Task: estimate the r2SCAN meta-GGA result for an O atom (bonded to 4 In; 2.47 Å from the defect) at an O vacancy (charge +2; the missing O was bonded to 2 In and 1 Ga; nearest metals In at 2.4 Å, In at 2.5 Å, Ga at 3.0 Å, In at 3.2 Å and Ga at 3.4 Å) in amorphous indium gallium oxide with an atomic In:Ga ratio of 3:1 (remark: not checked against measurements; a learned potential made the glass; without the cell's charged background, about 0.2 eV higher per unit of positive charge; with the core hole its sign may differ).
Answer: ΔE_B(O 1s, initial state) with respect to the pristine-film O average 0.21 eV and change in the atom's initial-state O 1s binding energy on introducing the defect 0.31 eV

Q: What does r2SCAN+rVV10 give for the etch step Br2(g) → Br (on 1 O) + Br (on 1 Ti) (Br2 breaking its Br-Br bond) on bare r-TiO2(110) (r = rutile) (1.15 nm² surface cell) (remark: not checked against measurements; sensitive to the slab's thickness)?
A: The reactant adsorption energy before reaction (negative means binding) is -0.69 eV and the energy of the product relative to the separated reactants is -0.40 eV.

Task: estimate the DD-r2SCAN result for a Si substitutional on Zr paired with an O vacancy in monoclinic ZrO2 (most stable geometry for each charge state) (remark: not checked against measurements).
Answer: V_rel (q = 0) 3.8 Å³, strain derivative of the formation energy in charge state 0 under tensile biaxial strain in the (001) plane 45 meV/% and dE_f/dε (uniaxial stress ∥ [100], tensile ε > 0, q = 0) -1 meV/%

Task: estimate the HSE06-D3(BJ)//r2SCAN+rVV10 with a ωB97M-V cluster correction result for the reaction H* + H* → H2(g) (recombinative desorption) with one atom from each of two neighbouring top atoms that aren't dimerised (GeH-H and SnH-H) on (2×1) phase of H-covered Ge(001) (2.56 nm² surface cell) (remark: r2SCAN+rVV10 missed its lab check on barriers; a lower path may exist).
Answer: activation barrier 1.77 eV and reverse barrier from the adsorbed products 2.00 eV

Task: estimate the DD-RSH-CAM result for an As substitutional on Se in wurtzite CdSe (remark: spin-orbit coupling matters here, and is left out; a charge may not be stable; an unsure finite-size correction; this method missed its lab check).
Answer: (3+/5+) charge transition level above the VBM 0.11 eV and (3+/5+) charge transition level below the CBM 1.99 eV

Task: estimate the ωB97M-V//r2SCAN+rVV10 result for the reaction O-H* + SiMe3(NMe2) → O-SiMe3* + HNMe2 (first ligand exchange) on GaAs(110) surface terminated by one OH per top-layer Ga and one H per top-layer As (1.35 nm² surface cell) (remark: not checked against measurements).
Answer: reactant adsorption energy (negative if bound) -0.73 eV, reaction energy ΔE, separated reactants → separated products -1.02 eV, product-complex energy relative to the separated reactants (products adsorbed, not yet desorbed) -1.48 eV and desorption energy E_des (gaseous product) 0.46 eV

Task: estimate the RPBE//rev-vdW-DF2 result for atomic F adsorbed on Si-terminated C49-TiSi2(021) (axes a < c < b) (remark: the same calculation in rev-vdW-DF2 missed its lab check on binding energies).
Answer: harmonic free energy of adsorption at 10 Pa and 200 °C -3.67 eV, harmonic free energy of adsorption at 10 Pa and 300 °C -3.46 eV and harmonic free energy of adsorption at 10 Pa and 400 °C -3.25 eV

Q: What does HSE06 ΔSCF on r2SCAN+rVV10 geometries give for an F atom (bonded to Al of the surface; accepting 2 H bonds from N) of reacted HF (split into F (on Al) and H (on N)) on (3NH2 + NH3)/AlN(0001) with one adsorbate on each top-layer Al (1.00 nm⁻² coverage) (remark: its lab check passed, but had no case like this; the slab has an unscreened polarization field; the slab's own field lowers the top's lines by roughly 0.55 eV against the substrate's; other products may be lower)?
A: The binding energy E_b of the fluorine 1s level with respect to the vacuum level of the surface without adsorbates (calibrated to one measured line) is 688.80 eV.

Task: estimate the r2SCAN+rVV10 result for one Pd atom on free-standing graphene with a six-atom hole (one ring) whose 6 rim atoms each carry one H (remark: this method missed its lab check).
Answer: E_ads at the most favorable site, referenced to the isolated atom, positive for binding 1.74 eV, relative energy of the permeation transition state (reference: isolated atom) -1.03 eV, most favorable site energy measured from bulk palladium 2.70 eV, formation energy of the pass-through transition state, referenced to bulk Pd 3.41 eV, energy change from an adatom on the pristine sheet to the most stable site -0.22 eV and energy relative to an adatom on the pristine sheet at the transition state for passing through 0.49 eV

Q: What does HSE06 hybrid DFT give for a Ti substitutional on Hf in HfZrO4 (space group Pc) (polar orthorhombic phase, Hf and Zr in alternate (001) planes, charge -1, spin 1/2, about C1 symmetry, nucleus: O with 1 Ti at 2.06 Å, 1 Zr at 2.09 Å and 1 Hf at 2.11 Å, 2.06 Å from the atom with the most spin)?
A: The isotropic hyperfine parameter a for ¹⁷O is 3.84 MHz, the ¹⁷O anisotropic HFCC A_aniso (A∥ = A_iso + 2A_aniso) is -2.09 MHz, the ¹⁷O NQCC is 2.01 MHz, the asymmetry parameter η is 0.30, the integrated spin magnetization in the atom's Voronoi volume is 0.017 electrons and the s-orbital spin population in the atom's PAW sphere is -0.001 electrons.

Task: estimate the r2SCAN with HSE06 band edges result for Ti on B's site in BN (space group F-43m) (in the growth that favours it most, with chemical potentials relative to the elements of -1.97 eV for Ti and -0.7 eV for B) (remark: not converged with the cell's size; not checked against measurements).
Answer: formation energy (charge +1, Fermi level at VBM) 3.89 eV, formation energy (charge 0, Fermi level at VBM) 7.53 eV, formation energy (charge -1, Fermi level at VBM) 13.09 eV and defect formation enthalpy with the Fermi energy at midgap 6.78 eV

Task: estimate the ωB97X-D3(BJ) result for gaseous Mo(MeCp)(CO)(NO)⁺ (doublet, cation of: carbonyl(methylcyclopentadienyl)(nitrosyl)molybdenum).
Answer: ZPVE 3.593 eV